Simulation summary

r²SCAN run on Mg3Rh2Ag2 (space group Cmmm) finished: intensity reflection coefficient at 450 nm = 54 %, intensity reflection coefficient at 550 nm = 62 %, intensity reflection coefficient at 633 nm = 66 %, intensity reflection coefficient at 650 nm = 66 %
r²SCAN run on Hf2CSb (space group R-3m) finished: intensity reflection coefficient at 450 nm = 42 %, intensity reflection coefficient at 550 nm = 52 %, intensity reflection coefficient at 633 nm = 51 %, intensity reflection coefficient at 650 nm = 51 %
r²SCAN run on Y3Ag2Al9 (space group Immm) finished: intensity reflection coefficient at 450 nm = 59 %, intensity reflection coefficient at 550 nm = 60 %, intensity reflection coefficient at 633 nm = 60 %, intensity reflection coefficient at 650 nm = 59 %
r²SCAN run on ZrTi2SnC (space group P4/mmm) finished: intensity reflection coefficient at 450 nm = 45 %, intensity reflection coefficient at 550 nm = 49 %, intensity reflection coefficient at 633 nm = 46 %, intensity reflection coefficient at 650 nm = 46 %
r²SCAN run on Nb6GeSb (space group Pm-3) finished: intensity reflection coefficient at 450 nm = 55 %, intensity reflection coefficient at 550 nm = 55 %, intensity reflection coefficient at 633 nm = 57 %, intensity reflection coefficient at 650 nm = 57 %
r2SCAN+rVV10 run on NiPdTe6 (space group R-3) finished: intensity reflection coefficient at 450 nm = 70 %, intensity reflection coefficient at 550 nm = 73 %, intensity reflection coefficient at 633 nm = 71 %, intensity reflection coefficient at 650 nm = 71 %
r²SCAN run on Ag2Au5Al2 (space group C2/m) finished: intensity reflection coefficient at 450 nm = 65 %, intensity reflection coefficient at 550 nm = 75 %, intensity reflection coefficient at 633 nm = 77 %, intensity reflection coefficient at 650 nm = 77 %
r2SCAN+rVV10 run on RuIrTe6 (space group P-1) finished: intensity reflection coefficient at 450 nm = 55 %, intensity reflection coefficient at 550 nm = 50 %, intensity reflection coefficient at 633 nm = 47 %, intensity reflection coefficient at 650 nm = 47 %